DFT results

## NH2 on Al/Cu-terminated η2-CuAl(001) (axis setting b < c < a)
rev-vdW-DF2 results
shortest N–Al bond length between adsorbate and surface: 2.04 Å
N-H bond length of the adsorbed species: 1.03 Å